DFT results

In2GeSTe2 (space group Fmm2)
functional: TM
near-Fermi-level density of states (DOS, window half-width ≈ 0.4 eV): 0.386 states/eV per atom

Ti4N3 (space group I4/mmm), neutral vacant Ti site (5-fold site), 35-atom host supercell, Ti-rich regime
functional: r2SCAN
formation enthalpy: 4.13 eV

Zn5Se4Te (space group Imm2)
functional: N12-SX
calculated largest spacing between adjacent energy levels near the Fermi level: 2.027 eV
calculated energy gap between occupied and unoccupied states: 2.027 eV

(101) Ti4Pd4Au3 surface (space group I4/mmm), 9.9 Å thick layer
functional: GAM
calculated band-gap energy: 0.00 eV

CaPtCuGa2 (space group P4/nmm), (100) surface, 6.4 Å film
functional: r2SCAN
remark: doubtful
near-Fermi-level density of states (DOS, window half-width ≈ 0.2 eV): 0.359 states/eV per atom

HfPtSe3Te (space group Cm), sheet, 2L
functional: rVV10
remark: doubtful
vacuum work function: 4.92 eV

SnGe9Si2 (space group P-4m2), neutral F interstitial, 48-atom cell, from the pure elements
functional: WC
remark: doubtful: it includes the strain energy of another functional's geometry
formation enthalpy: -2.06 eV

(001) Ni3Sn surface (space group Pmmn), 13.5 Å thick layer
functional: PBEsol
near-Fermi-level density of states (DOS, window half-width ≈ 0.2 eV): 0.899 states/eV per atom

Ba2SrAg6 (space group P-31m), neutral vacant Ag site, supercell of 27 atoms
functional: r2SCAN
near-Fermi-level density of states (DOS, window half-width ≈ 0.4 eV): 0.413 states/eV per atom

(10-11) Au6AgSn8 surface (space group R-3), 13.1 Å thick layer
functional: N12
remark: doubtful
near-Fermi-level density of states (DOS, window half-width ≈ 0.2 eV): 0.398 states/eV per atom

TlHgInCl6 (space group P312), neutral Cl self-interstitial, supercell of 27 atoms
functional: HSE06
calculated energy gap between occupied and unoccupied states: 1.976 eV
total spin magnetic moment of the cell: 1 Bohr magnetons
largest on-site spin moment: 0.545 Bohr magnetons

Na2LaSbTe3S (space group Pm)
functional: r²SCAN+D3(BJ)-ATM
volume per atom: 30.8 A^3/atom

SnSi4C3Ge2 (space group P3m1), neutral antisite C on the Ge sublattice (site 1 of 2), supercell of 30 atoms
functional: PBEsol
near-Fermi-level density of states (DOS, window half-width ≈ 0.4 eV): 0.131 states/eV per atom

CuTaO3 (space group C2/m), substitutional S on the O site (next to 1 Cu and 2 Ta), doped with 8.33% sulfur
functional: HSE06
cell parameter a: 9.780 Å
b lattice parameter: 8.462 Å
c-axis length: 7.037 Å
mean distance between the dopant and its 3 nearest neighbours: 2.360 Å
change in average atomic volume: 2.957 %

Zr3Rh2PdAl2In (space group Amm2)
functional: SevenNet-l3i5 (machine-learned potential)
remark: doubtful: it relaxed to a cell whose proportions differ from the given one's by over 8%
VRH shear modulus G: 18.43 GPa
Hill Young's modulus E_H: 52.47 GPa
highest Γ-point phonon frequency of the simulation cell: 296.4 cm⁻¹
energy of mixing ΔE_mix (reference states: Zr3Rh2PdAl3 and Zr3Rh2PdIn3, both in space group P-62m): -19.39 meV atom⁻¹
ν_H: 0.424
v_L (polycrystal): 4.328 km/s

(100) SrCrNiP2 surface (space group I-4m2), 15.2 Å thick layer
functional: r2SCAN
net magnetic moment μ: 0.43 μ_B/atom

BaFeTeO6 (space group P312), (11-20) surface, 7.6 Å film
functional: PBEsol
net magnetic moment μ: 0.44 μ_B/atom

half-Heusler HoPdBi
functional: HSEsol
near-Fermi-level density of states (DOS, window half-width ≈ 0.4 eV): 1.433 states/eV per atom
near-E_F spin polarization: -73.05 %
largest on-site spin moment: 3.462 Bohr magnetons

HfTiMo2N2 (space group Imma)
functional: MACE-MPA-0 (machine-learned potential)
VRH shear modulus G: 110.7 GPa
Hill Young's modulus E_H: 289.3 GPa
highest Γ-point phonon frequency of the simulation cell: 569.3 cm⁻¹
energy of mixing ΔE_mix (reference states: HfMoN and TiMoN, both in space group P4/nmm): 9.248 meV atom⁻¹
ν_H: 0.307
v_L (polycrystal): 6.346 km/s

(10-10) Cd6S2Se3Te surface (space group P31m), 19.3 Å thick layer
functional: HSE06
E_surf: 0.31 J/m^2

(110) Sc3Ir2Zn surface (space group P4/mmm), 6.7 Å thick layer
functional: r2SCAN
remark: doubtful
near-Fermi-level density of states (DOS, window half-width ≈ 0.2 eV): 0.691 states/eV per atom

NiCu5 (space group P-3m1)
functional: MACE-MPA-0 (machine-learned potential)
volume per atom: 11.8 A^3/atom

KCuS (space group P63/mmc), neutral Cu-on-S antisite, 24-atom cell, from the pure elements
functional: PBEsol
formation enthalpy: 4.39 eV

(100) Ta2WMn surface (space group Pmma), 8.9 Å thick layer
functional: r²SCAN+rVV10
vacuum work function: 4.82 eV